r2SCAN+U gives magnesium tin vanadium chloride (MgSnVCl₆) (P-31c) a magnitude of the spin contribution to the vanadium magnetic moment in the presence of SOC of 2.49 μB.
r2SCAN+U predicts that scandium tungsten oxide (Sc₃WO₇) (C222₁) has a magnitude of the spin contribution to the tungsten magnetic moment in the presence of SOC of 0.39 μB.
r2SCAN+rVV10 predicts that rubidium neptunium zirconium selenide (Rb₃Np₂ZrSe₆) (C2/m) has a magnitude of the spin contribution to the neptunium magnetic moment in the presence of SOC of 3.61 μB, a magnitude of the spin contribution to the zirconium magnetic moment in the presence of SOC of 0.49 μB and a net spin magnetisation including spin-orbit coupling of 8.75 μB per formula unit.
DFT (r2SCAN) gives lithium calcium neptunium sulfide (Li₃Ca₂NpS₆) (C2/m) a magnitude of the spin contribution to the neptunium magnetic moment in the presence of SOC of 2.18 μB.
DFT (r2SCAN) predicts that NpHO (R-3m) has a magnitude of the spin contribution to the neptunium magnetic moment in the presence of SOC of 3.07 μB.
DFT (r2SCAN) gives LiSrPuO5 (C2/c) a magnitude of the spin contribution to the plutonium magnetic moment in the presence of SOC of 0.99 μB.
DFT (r2SCAN) predicts that CoPtSi (F-43m) has a magnitude of the spin contribution to the cobalt magnetic moment in the presence of SOC of 0.94 μB.
DFT (r2SCAN) predicts that calcium ytterbium ruthenium oxide (Ca₂YbRuO₆) (P2₁/c) has a magnitude of the spin contribution to the ytterbium magnetic moment in the presence of SOC of 0.83 μB and a magnitude of the spin contribution to the ruthenium magnetic moment in the presence of SOC of 1.58 μB.